{"compound": "α-cristobalite SiO2(101) surface with 4.9 single silanol groups per nm²", "system": "gain peak (mostly the C-C stretch of CH3 bonded to C; the lower in wavenumber of 2 such) in the infrared difference spectrum (after less before, reacting groups only, field normal to the surface, 20 cm-1 line width) of the step O-H* + Hf(NEt2)4 → O-Hf(NEt2)3* + HNEt2, supercell cross-section 1.6 nm²", "method": "r²SCAN+rVV10", "remark": "not checked against measurements; the product may have lower forms", "IR intensity gained per cell (single-line equivalent at equal height) [km/mol]": 50}
{"compound": "silicon (100)-(2×1) surface with one NH2 group and one hydrogen atom per dimer and the groups lined up on one side of the row", "system": "gain peak (mostly the umbrella of CH3 bonded to C) in the infrared difference spectrum (after less before, reacting groups only, field normal to the surface, 20 cm-1 line width) of the step N-H* + Hf(NEtMe)4 → N-Hf(NEtMe)3* + HNEtMe, supercell cross-section 1.2 nm²", "method": "r²SCAN+rVV10", "remark": "not checked against measurements; the product may have lower forms", "IR intensity gained per cell (single-line equivalent at equal height) [km/mol]": 11}